[GGA-PBEsol] LuFe2 (space group Fd-3m), Zn substituting for Fe, 1 in 16: length of lattice vector a = 7.047 angstrom, avg. dopant–NN distance (6 neighbors) = 2.547 angstrom, volumetric strain based on volume per atom = 1.621 %